Nb3S4 (P63/m, No. 176) was studied in PET-MAD-S 1.6 (machine-learned potential), where its volume equals 20 Å³ per atom.
MgSc2Pd3 (P4/mmm, No. 123) was studied in r2SCAN+rVV10, where its volume equals 17 Å³ per atom.
Al2C (P63/mmc, No. 194) was studied in GGA-PBEsol, where its volume equals 13 Å³ per atom.
ZrRh3Ge2 (P63/mmc, No. 194) was studied in r²SCAN, where its volume equals 15 Å³ per atom.